Computed values

r2SCAN gives Zr2FeNi3 (R-3m) an elastic stiffness constant C11 of 264 GPa, an elastic stiffness constant C12 of 85.7 GPa, an elastic stiffness constant C13 of 108 GPa, an elastic stiffness constant C33 of 299 GPa, an elastic stiffness constant C44 of 64.2 GPa and an elastic stiffness constant C14 of 8.3 GPa.
r2SCAN+rVV10 predicts that Hf2PSe2 (R-3m) has an elastic stiffness constant C11 of 164 GPa, an elastic stiffness constant C12 of 37.5 GPa, an elastic stiffness constant C13 of 16.0 GPa, an elastic stiffness constant C33 of 56.6 GPa, an elastic stiffness constant C44 of 16.2 GPa and an elastic stiffness constant C14 of -5.8 GPa.
r2SCAN gives Ba2Pd2Sn (Fdd2, orthorhombic) an elastic stiffness constant C11 of 45.5 GPa, an elastic stiffness constant C12 of 39.9 GPa, an elastic stiffness constant C13 of 30.5 GPa, an elastic stiffness constant C22 of 76.5 GPa, an elastic stiffness constant C23 of 35.7 GPa and an elastic stiffness constant C33 of 70.6 GPa.
r2SCAN+U predicts that KFe2(HSeO3)(SeO3)3 (P2, monoclinic) has an elastic stiffness constant C44 of 31.8 GPa, an elastic stiffness constant C55 of 16.1 GPa, an elastic stiffness constant C66 of 23.6 GPa, an elastic stiffness constant C15 of -3.3 GPa, an elastic stiffness constant C25 of -1.0 GPa and an elastic stiffness constant C35 of -5.4 GPa.
r2SCAN+rVV10 gives La6Bi5Te (C2/m, monoclinic) an elastic stiffness constant C11 of 93.9 GPa, an elastic stiffness constant C12 of 28.0 GPa, an elastic stiffness constant C13 of 41.6 GPa, an elastic stiffness constant C22 of 94.3 GPa, an elastic stiffness constant C23 of 41.9 GPa and an elastic stiffness constant C33 of 80.1 GPa.
r2SCAN predicts that CaP7 (P21/c) has an elastic stiffness constant C46 of 13.3 GPa.
r2SCAN+rVV10 predicts that Sr3GaO (Pm-3m, cubic) has an elastic stiffness constant C11 of 78.6 GPa, an elastic stiffness constant C12 of 28.4 GPa and an elastic stiffness constant C44 of 34.9 GPa.
r2SCAN+U predicts that Ni2PdTiO6 (R3, rhombohedral) has an elastic stiffness constant C11 of 335 GPa, an elastic stiffness constant C12 of 153 GPa, an elastic stiffness constant C13 of 157 GPa, an elastic stiffness constant C33 of 294 GPa, an elastic stiffness constant C44 of 105 GPa and an elastic stiffness constant C14 of -4.7 GPa.
r2SCAN gives ZrNiIrIn (F-43m, cubic) an elastic stiffness constant C11 of 213 GPa, an elastic stiffness constant C12 of 161 GPa and an elastic stiffness constant C44 of 93.4 GPa.
r2SCAN predicts that Zr2Co2In (P4/mbm, tetragonal) has an elastic stiffness constant C11 of 194 GPa, an elastic stiffness constant C12 of 92.8 GPa, an elastic stiffness constant C13 of 91.3 GPa, an elastic stiffness constant C33 of 164 GPa, an elastic stiffness constant C44 of 74.6 GPa and an elastic stiffness constant C66 of 73.5 GPa.
r2SCAN predicts that WC-type VN (P-6m2, hexagonal) has an elastic stiffness constant C11 of 671 GPa, an elastic stiffness constant C12 of 202 GPa, an elastic stiffness constant C13 of 132 GPa, an elastic stiffness constant C33 of 967 GPa and an elastic stiffness constant C44 of 284 GPa.
r2SCAN predicts that Sr3BiO6 (P21/c) has an elastic stiffness constant C11 of 152 GPa, an elastic stiffness constant C12 of 72.5 GPa, an elastic stiffness constant C13 of 69.6 GPa, an elastic stiffness constant C22 of 157 GPa, an elastic stiffness constant C23 of 70.1 GPa and an elastic stiffness constant C33 of 117 GPa.
r2SCAN gives Sr2RhPd3Sn4 (P-4m2, tetragonal) an elastic stiffness constant C11 of 115 GPa, an elastic stiffness constant C12 of 48.1 GPa, an elastic stiffness constant C13 of 78.2 GPa, an elastic stiffness constant C33 of 114 GPa, an elastic stiffness constant C44 of 27.7 GPa and an elastic stiffness constant C66 of 14.0 GPa.
r2SCAN+rVV10 predicts that Y5SbSe4 (Immm, orthorhombic) has an elastic stiffness constant C11 of 132 GPa, an elastic stiffness constant C12 of 22.2 GPa, an elastic stiffness constant C13 of 89.0 GPa, an elastic stiffness constant C22 of 200 GPa, an elastic stiffness constant C23 of 21.2 GPa and an elastic stiffness constant C33 of 136 GPa.
r2SCAN gives SrGaSn3 (C2/m) an elastic stiffness constant C44 of 9.0 GPa, an elastic stiffness constant C55 of 15.9 GPa, an elastic stiffness constant C66 of 12.4 GPa, an elastic stiffness constant C15 of -1.6 GPa, an elastic stiffness constant C25 of 2.8 GPa and an elastic stiffness constant C35 of -4.9 GPa.
r2SCAN+U gives Mg7NiSi4O16 (P-1, triclinic) an elastic stiffness constant C44 of 69.1 GPa, an elastic stiffness constant C55 of 83.9 GPa, an elastic stiffness constant C66 of 83.0 GPa, an elastic stiffness constant C14 of -1.7 GPa, an elastic stiffness constant C15 of -1.8 GPa and an elastic stiffness constant C16 of 1.7 GPa.